HgMg3S3Te (space group R3m) was studied in SevenNet-l3i5 (machine-learned potential), where its bulk modulus equals 46 GPa.